Computed values

r²SCAN+U predicts that Rb₂Fe₂O(AsO₄)₂ in Pnma has an electron m* (∥ b) of 0.96 m₀.

r²SCAN predicts that La₂Au₃InAl₄ in P4̄m2 has an unscreened Drude plasma energy of 4.61 eV, a smallest principal value of unscreened ħω_p of 3.15 eV, a lowest plasmon frequency of 12.76 eV, a total solar absorptance of an opaque surface of 43 %, a visible light transmission (VLT) through a 10 nm film of 25 % and a hyperbolic bandwidth of 0.00 eV.

r²SCAN+U predicts that Ba₁₀CuZn₄W₅O₃₀ in P1̄ has a ⟨V_Bader⟩(Ba) of 21.1 Å^3, a ⟨V_Bader⟩(Cu) of 9.1 Å^3, a ⟨V_Bader⟩(Zn) of 8.8 Å^3, a ⟨V_Bader⟩(W) of 8.4 Å^3 and a ⟨V_Bader⟩(O) of 12.5 Å^3.

r²SCAN predicts that Mg₃Cu₈Zn in R3m has a CIELAB lightness L* of 89, an a* value of -1, a CIELAB b* of 9 and a CIELAB chroma C* of 9.

r²SCAN+rVV10 predicts that Ca2Br3Cl in C2/m has an electron effective mass m* of 0.85 m₀.

r²SCAN+rVV10 predicts that RbSrYCl₆ in P3̄1c has a modulus of the chlorine nuclear quadrupole coupling e²Qq/h of 6.10 MHz and a highest nuclear quadrupole resonance frequency of chlorine of 3.38 MHz.

r²SCAN+rVV10 gives Tl₂US₂F₂ in C2/m a minimum U–F interatomic distance of 2.10 Å, a minimum U–S interatomic distance of 2.70 Å and a minimum Tl–F interatomic distance of 2.80 Å.

r²SCAN+U predicts that GaVF₆ in R3̄ has a J_s of 0.24 T.

r²SCAN predicts that Zr3GaN in Cmcm has a shear modulus μ of 96.7 GPa, a Young's modulus (Y) of 240 GPa, a Poisson's ratio σ of 0.24, a density ρ of 6.92 g/cc, a modulus of hydrostatic compression of 152 GPa and a universal anisotropy factor A_U of 0.28.

r²SCAN gives AgCuOsCl₆ in P3̄1c a magnitude of the Cu spin magnetic moment with spin-orbit coupling of 0.31 μ_B and a magnitude of the Os spin magnetic moment with spin-orbit coupling of 0.78 μ_B.

r²SCAN predicts that Ba3CaSn2 in Ibam has an elastic modulus c44 of 12.1 GPa, an elastic modulus c55 of 17.6 GPa and an elastic modulus c66 of 14.0 GPa.

r²SCAN predicts that ZrFeGa₅ in P4/mmm has a minimum Fe–Ga interatomic distance of 2.43 Å and a minimum Zr–Ga interatomic distance of 2.90 Å.

r²SCAN predicts that SrYGa₄ in I4̄m2 has a formation energy of -0.62 eV/atom.

r²SCAN gives Hf₄ZrRu₅ in P4/mmm a real part of the dielectric function at 633 nm of 7.4 and an imaginary dielectric function ε_2(633 nm) of 24.

r²SCAN predicts that Y₁₂Co₆Ag in Im3̄ has a cell volume per atom of 24.0 Å^3/atom.

r²SCAN gives CsKBiO3 in C2/c a real part of the dielectric function at 633 nm of 3.6 and an imaginary dielectric function ε_2(633 nm) of 0.02.

r²SCAN+U gives Sr3PaV2O9 in P1 a cell volume per atom of 13.2 Å^3/atom.

r²SCAN gives RaHg5 in P6/mmm a cell volume per atom of 29.8 Å^3/atom.

r²SCAN predicts that BaSc2S4 in Cmcm has an average partial charge on barium by Bader partitioning of 1.47 e, an average partial charge on scandium by Bader partitioning of 1.89 e and an average partial charge on sulfur by Bader partitioning of -1.31 e.

r²SCAN predicts that Ba₄Ag₃Ga in Pmm2 has a minimum Ag–Ga interatomic distance of 2.86 Å, a nearest-neighbour spacing d(Ag–Ag) of 2.93 Å, a minimum Ba–Ag interatomic distance of 3.36 Å and a minimum Ba–Ga interatomic distance of 3.41 Å.

r²SCAN predicts that LiBiGe2O6 in C2/c has a formation energy of -1.75 eV/atom.

r²SCAN gives Mg₁₆PdAl₁₂ in R3m a plasma energy of 3.91 eV, a square root of the mean-square Fermi velocity of 5.88 ×10⁵ m/s, a resistivity–mean free path product (ρλ) of 20.5 ×10⁻¹⁶ Ω m², a plasma frequency along the direction where it is lowest of 3.78 eV, an ω_p,max of 3.97 eV and a figure of merit ρλ along the optimal transport axis of 20.2 ×10⁻¹⁶ Ω m².

r²SCAN gives Rb₃Ca₂Cl₂F₅ in I4/mmm a ⟨V_Bader⟩(Rb) of 26.2 Å^3, a ⟨V_Bader⟩(Ca) of 11.7 Å^3, a ⟨V_Bader⟩(Cl) of 35.3 Å^3 and a ⟨V_Bader⟩(F) of 17.1 Å^3.

r²SCAN gives LaAu2(SO4)4 in C2/m a per-atom electron population of the occupied La(5d) states of 1.0, a lanthanum 5d band centre (filled states only, valence band top at zero) of -6.31 eV, a per-atom electron population of the occupied La(4f) states of 0.2, a lanthanum 4f band centre (filled states only, valence band top at zero) of -4.55 eV, a per-atom electron population of the occupied Au(5d) states of 9.1 and a gold 5d band centre (filled states only, valence band top at zero) of -4.07 eV.